Calculated properties

Compound, Symmetry, Theory, Result
GaAlAs2O8, P-1, r2SCAN+rVV10, rigidity modulus 141 GPa; E-modulus 356 GPa
BaLaSb, "P4/nmm, tetragonal", r2SCAN+rVV10, V/N 38.3 Å3/atom
Bi2ZnO4, P21/c, "a learned potential, on slabs that it relaxed and DFT didn't", "mean surface energy γ of the equilibrium morphology (slabs relaxed by ML force field, not by DFT) 0.56 J/m^2; area fraction of the dominant facet family in the Wulff shape (MLIP-relaxed slabs, no DFT relaxation) 61 %; flatness of the Wulff polyhedron based on surface slabs relaxed only with a machine-learned force field 1.03; Wulff shape elongation (MLIP-relaxed slabs, no DFT relaxation) 1.4; Wulff particle sphericity Ψ (surface slabs relaxed by a machine-learning force field, not DFT) 0.87"
ZrSnO3, "P21/c, monoclinic", G0W0@r2SCAN, "calculated direct–fundamental quasiparticle gap difference (G₀W₀, electron–hole interaction neglected) 0.01 eV"
CaMgB4, "Cmmm, orthorhombic", r²SCAN, bulk modulus 132 GPa
Co4GeSi7, "P-43m, cubic", r²SCAN, ΔHf -0.34 eV atom⁻¹
Na2BiCu4O8, "P2/c, monoclinic", r²SCAN, total magnetic moment per atom 0.00 μB per atom
VSeS(110) surface, "Imma, orthorhombic", r²SCAN, workfunction 5.67 eV